1. a Si vacancy with added H near the interface of SiO2 on Si(001) (model 3), 3.4 Å into the Si from interface 1: r2SCAN (remark: one site in one model; this method missed its lab check) Si-H bond length (charge state -1) 1.498 Å, harmonic Si-H stretch wavenumber (charge state -1) 2044 cm-1, anharmonic Si-H stretch wavenumber (charge state -1) 1926 cm-1, harmonic Si-D stretch wavenumber (charge state -1) 1471 cm-1, anharmonic Si-D stretch wavenumber (charge state -1) 1410 cm-1
2. Si dangling bond with three C neighbors and an added H atom near the polar 4H-SiC/SiO$_2$ interface in model 2, distance from interface 1 0.8 Å, within 4H-SiC, (0001) Si-face in contact with SiO$_2$: r2SCAN (remark: one site in one model; this method missed its lab check) Si-H bond length (charge state 0) 1.467 Å, harmonic Si-H stretch wavenumber (charge state 0) 2335 cm-1, anharmonic Si-H stretch wavenumber (charge state 0) 2278 cm-1, harmonic Si-D stretch wavenumber (charge state 0) 1680 cm-1, anharmonic Si-D stretch wavenumber (charge state 0) 1650 cm-1